Computed values

With r2SCAN, we obtain for tetragonal Co$_4$Pt$_5$Zn (110) (space group P4/mmm, tetragonal) (3.8 Å slab) a density of states within about 0.2 eV of the Fermi energy of 0.785 states/eV per atom, a spin polarization near E$_F$ of -62.65 % and a max. atomic spin moment m$_s$ of 2.279 μB.

Calculations on hexagonal Ti$_4$SnPN$_2$ (11$\bar{2}$0) (space group P$\bar{6}$m2, hexagonal) (4.7 Å slab) with PBEsol yield a density of states within about 0.2 eV of the Fermi energy of 0.608 states/eV per atom.